Computed values

r²SCAN+D3(BJ)-ATM gives Ba2SrO3 in Immm a calculated Eg^dir of 2.575 eV.

HSE12s gives Y3Sc2Ga2N7 in I4/mmm, No. 139 a calculated Eg^dir of 1.335 eV and a harmonic mean of the directional hole effective masses of 0.366 m_0.

LDA predicts that brownmillerite Sr2In2O5 in Ima2 (+2.4% biaxial strain in the (100) plane) has a calculated Eg^dir of 0.971 eV.

HSE06 predicts that AgGeTaO5 in C2/c, No. 15 has a calculated Eg^dir of 4.055 eV.

MS0 gives ZnHfN2 in I-42d, No. 122 a calculated Eg^dir of 3.128 eV.

evGW@r²SCAN gives BaMg2Bi2O8 in R-3, No. 148 a calculated Eg^dir of 3.326 eV.

rev-vdW-DF2 predicts that HfTiSi2S8 in I-4m2, No. 119 (-2.25% uniaxial strain along [100], other dimensions held) has a calculated Eg^dir of 1.186 eV.

r2SCAN predicts that Ca6ZrSe8 in Fm-3m (-2.25% biaxial strain in the (001) plane) has a calculated Eg^dir of 1.955 eV.

HSE06 predicts that α-Ga4GeO8 in C2/m has a calculated Eg^dir of 4.268 eV.

mBJ gives KTlPb2Cl6 in R3, No. 146 (+3% biaxial strain in the (10-10) plane) a calculated Eg^dir of 4.014 eV.

HSE06 predicts that Cs3Ag3P2 in R-3m has a calculated Eg^dir of 2.125 eV.

r²SCAN-L gives Na3BiS4 in I-43m, No. 217 (on the lattice of Na3SbS4) a calculated Eg^dir of 0.877 eV.

HSE06 predicts that stannite-type Cu2HgSnTe4 has a calculated Eg^dir of 0.414 eV.

PBEsol+D3 gives Sr3CaS4 in P4/mmm, No. 123 a calculated Eg^dir of 2.253 eV.

MN15 predicts that CsSrH2F in P4/mmm, No. 123 (+1% biaxial strain in the (001) plane) has a calculated Eg^dir of 5.137 eV.

DD-r²SCANH predicts that KTlAgTaSe4 in I222, No. 23 (on the lattice of KTlInTaSe4) has a calculated Eg^dir of 2.551 eV.

mBEEF predicts that wurtzite CdSe in P63mc (+1% biaxial strain in the (10-10) plane) has a calculated Eg^dir of 1.190 eV. Experiment gives unstrained CdSe (P63mc) a band gap of 1.8 eV (295 K).

PBEsol gives zincblende ZnS in F-43m, No. 216 (-1% uniaxial strain along [001]) a calculated Eg^dir of 2.065 eV. When unstrained ZnS (zincblende, F-43m) is measured, the band gap is 3.8 eV (direct).

HSE06 predicts that RbLiMgS2 in I-4m2, No. 119 has a calculated Eg^dir of 4.460 eV.

HSE06 predicts that Sn2GeSiO8 in Cmmm, No. 65 has a calculated Eg^dir of 3.452 eV.

AM05 predicts that NiAs-type MgSe in P63/mmc, No. 194 has a calculated Eg^dir of 2.308 eV. When MgSe (zinc blende, F-43m) is measured, the band gap is 4.05 eV (300 K).

HSE06 predicts that RuIn3 in P42/mnm, No. 136 (+1.2% biaxial strain in the (110) plane) has a calculated Eg^dir of 0.989 eV.

DD-RSH-CAM predicts that POFCl2 in P21/c, No. 14 has a calculated Eg^dir of 10.10 eV.

HSE06 gives InAl3As4 in P3m1, No. 156 (on the lattice of InAl3P4) a calculated Eg^dir of 2.094 eV.